DFT results

We ran r²SCAN on Sr2MnCdO2Se2 in Cm (remark: doubtful) and found that its hole eff. mass (directional harmonic avg.) is 4.505 m0.
We ran PBEsol on AgCu$_{3}$Br$_{4}$ in P$\bar{4}$3m, No. 215 and found that its hole eff. mass (directional harmonic avg.) is 0.367 m0, its isotropic shear modulus μ (Hill approximation) is 7.77 GPa, its VRH Young's modulus is 22.15 GPa, its highest Gamma-point phonon wavenumber of the calculated cell is 169.4 cm⁻¹, its energy relative to the composition-weighted average of CuBr and AgBr in their F$\bar{4}$3m forms is 8.464 meV/atom and its ν$_{VRH}$ is 0.425.
We ran PBEsol on Cs4Na2Li2TeSe3 in Fmm2 and found that its hole eff. mass (directional harmonic avg.) is 0.915 m0, its isotropic shear modulus μ (Hill approximation) is 9.48 GPa, its VRH Young's modulus is 24.40 GPa, its highest Gamma-point phonon wavenumber of the calculated cell is 283.7 cm⁻¹, its energy relative to the composition-weighted average of Cs$_{2}$NaLiTe$_{2}$ and Cs$_{2}$NaLiSe$_{2}$ in their P$\bar{4}$m2 forms is 8.640 meV/atom and its ν$_{VRH}$ is 0.287.
We ran HLE17 on ZnCd$_{2}$Mg$_{2}$Se$_{5}$ in Imm2, No. 44 and found that its hole eff. mass (directional harmonic avg.) is 0.576 m0.
We ran SCAN+rVV10 on BaS$_{2}$O$_{6}$ in R3, No. 146 and found that its hole eff. mass (directional harmonic avg.) is 1.781 m0.
We ran HSE06+D3(BJ) on AlPSeS$_{2}$ in C2/m, No. 12 (remark: doubtful) and found that its hole eff. mass (directional harmonic avg.) is 0.560 m0.
When CaKBN$_{2}$ in I$\bar{4}$m2, No. 119 is calculated with r²SCAN (remark: doubtful), the hole eff. mass (directional harmonic avg.) is 3.661 m0.
We ran PBEsol on Cs$_{2}$TeF$_{4}$Br$_{2}$ in I4/mmm, No. 139 (remark: doubtful) and found that its hole eff. mass (directional harmonic avg.) is 1.105 m0.
When NbAlPb$_{2}$O$_{6}$ in Fm$\bar{3}$m, No. 225 is calculated with OFR2, the hole eff. mass (directional harmonic avg.) is 0.439 m0.
When MgGa2PbN4 in I-42m is calculated with LDA, the hole eff. mass (directional harmonic avg.) is 0.240 m0.
When KAuTe2 in P4/mbm is calculated with TASK, the hole eff. mass (directional harmonic avg.) is 1.149 m0.
When SnCdNaTlS$_{4}$ in I$\bar{4}$, No. 82 is calculated with LDA (remark: doubtful: it relaxed to a cell whose proportions differ from the given one's by over 8%), the hole eff. mass (directional harmonic avg.) is 1.170 m0.
When RhNbSi in F$\bar{4}$3m, No. 216 is calculated with HLE17, the hole eff. mass (directional harmonic avg.) is 0.368 m0.
We ran LAK on BaAuO4 in P-1 (remark: doubtful) and found that its hole eff. mass (directional harmonic avg.) is 2.451 m0.
We ran optB88-vdW on AgLi$_{2}$SbS$_{4}$ in I$\bar{4}$2m, No. 121 and found that its hole eff. mass (directional harmonic avg.) is 1.950 m0.
We ran r2SCAN+D3(BJ)-ATM on MgIn2GeO6 in R3 and found that its hole eff. mass (directional harmonic avg.) is 1.958 m0.
When Na$_{2}$KPO$_{3}$S in Cm, No. 8 is calculated with r2SCAN+D3(BJ) (remark: doubtful), the hole eff. mass (directional harmonic avg.) is 3.764 m0.
When ordered AlP$_{0.2}$Sb$_{0.8}$ in R3m, No. 160 is calculated with LDA, the hole eff. mass (directional harmonic avg.) is 0.199 m0.
When InScS$_{2}$ in R3m, No. 160 is calculated with r²SCAN, the hole eff. mass (directional harmonic avg.) is 0.315 m0.
We ran mBEEF on lanthanum oxyorthosilicate in I4$_{1}$/amd, No. 141 (remark: doubtful) and found that its hole eff. mass (directional harmonic avg.) is 2.942 m0.
We ran LDA on AlNaRbCsH$_{6}$ in F$\bar{4}$3m, No. 216 and found that its hole eff. mass (directional harmonic avg.) is 0.959 m0.
When MgGeP2O8 in C2/m is calculated with MGGAC (remark: doubtful), the hole eff. mass (directional harmonic avg.) is 1.887 m0.
When AlLi$_{2}$BSe$_{4}$ in I$\bar{4}$, No. 82 is calculated with AK13, the hole eff. mass (directional harmonic avg.) is 0.679 m0.
When Na$_{2}$HOCl in P2$_{1}$/m, No. 11 is calculated with r²SCAN (remark: doubtful), the hole eff. mass (directional harmonic avg.) is 2.242 m0.